Calculated properties

PET-OMat-S (machine-learned potential) run on CrN3Ti4 (space group P6_3/mmc, hexagonal) finished: Hill-averaged shear modulus GH = 96.29 GPa, Hill Young's modulus EH = 250.4 GPa, elastic tensor component C11 = 342.8 GPa, elastic tensor component C12 = 129.4 GPa, elastic tensor component C13 = 131.3 GPa, elastic tensor component C33 = 416.1 GPa
rVV10 run on SnGeTe2 (space group P4mm) finished: DOS within ~0.2 eV of EF = 0.420 states/eV per atom, average vF = 4.857 10⁵ m/s
AM05 run on rock-salt TiN (space group Fm-3m) finished: DOS within ~0.2 eV of EF = 0.398 states/eV per atom, Hill-averaged shear modulus GH = 202.5 GPa, Hill Young's modulus EH = 495.4 GPa, elastic tensor component C11 = 640.3 GPa, elastic tensor component C12 = 127.2 GPa, elastic tensor component C44 = 172.8 GPa; vs measured: shear modulus = 210 GPa (polycrystal, 298 K), Young's modulus = 343 GPa, C11 = 625 GPa (cubic), C12 = 165 GPa (cubic), C44 = 163 GPa (cubic)
DFT (PBE) run on ordered Mg0.5Zn0.5O (space group P3m1, trigonal), +1.5% biaxial strain parallel to (0001) finished: out-of-plane strain ε⊥ for the (0001) orientation = -1.651 %
PET-OMAD-S (machine-learned potential) run on K2AgAlCl6 (space group Fm-3m) finished: V/N = 25 A^3/atom
DFT (PBE) run on GeNbSi3Ti3 (space group Pm, monoclinic) finished: calculated energy band gap = 0.0 eV
AM05 run on NiAs-type CuSn, uniaxial strain ∥ [0001]: +2.25% finished: DOS within ~0.2 eV of EF = 0.344 states/eV per atom, average vF = 10.84 10⁵ m/s
PET-OMat-S (machine-learned potential) run on HfZr3O8 (space group P-4m2), +0.75% biaxial strain in the (100) plane finished: energy relative to the unstrained structure = 1.022 meV/atom, mean biaxial stress (tension positive) = 1.871 GPa
LAK run on GeMoSi5W2 (space group Cm, monoclinic) (remark: doubtful: it includes the strain energy of another functional's geometry) finished: enthalpy of formation = -0.2 eV per atom
DFT (LDA) run on Br2MnO2Ti (space group Pmm2, orthorhombic) finished: maximum spin magnetic moment on a single atom = 4.560 Bohr magnetons
PBE+D3 run on A7 antimony, (0001) in-plane biaxial strain of +2%, no out-of-plane cell relaxation finished: energy relative to the unstrained structure = 9.229 meV/atom, mean biaxial stress (tension positive) = 2.269 GPa
optB88-vdW run on ordered Si0.5Sn0.5 (space group P3m1, trigonal) finished: DOS within ~0.2 eV of EF = 0.165 states/eV per atom
mBJ run on NaLaZr2O6 (space group I-42m) finished: electron band mass = 4.06 m0
vdW-DF-cx run on CoCu (space group R-3m, rhombohedral), in the unit cell of RhCo finished: calculated energy band gap = 0.0 eV
DFT (PBEsol) run on O5STi (space group Pnma, orthorhombic) finished: calculated energy band gap = 2.1 eV
SevenNet-l3i5 (machine-learned potential) run on MoRu3 (space group P6_3/mmc, hexagonal), -1.5% biaxial strain parallel to (0001) finished: energy relative to the unstrained structure = 9.588 meV/atom, mean biaxial stress (tension positive) = -7.463 GPa